Calculated properties

According to r2SCAN, P_C–V_C in 4H-silicon carbide (on two quasi-cubic C lattice sites, total spin moment 0 μB in the +3 charge state and 1 μB in the +2 charge state) (remark: the pair isn't bound at some charges; from an extrapolated curve; such barriers missed their lab check, and real ones can be far lower) has a classical capture barrier from the configuration-coordinate curves (electron capture at charge +3) of 1.92 eV.
According to r2SCAN, Sr_Hf in HfO₂ (hafnium oxide) [Pca2₁] (net spin moment: 1 μB for charge +1, 0 μB for charge 0) (remark: the same atoms are lower as another defect; from an extrapolated curve; such barriers missed their lab check, and real ones can be far lower) has a classical capture barrier from the configuration-coordinate curves (electron capture at charge +1) of 2.04 eV, a classical capture barrier from the configuration-coordinate curves (hole capture at charge 0) of 0.18 eV and a Marcus capture barrier (hole capture at charge 0) of 0.21 eV.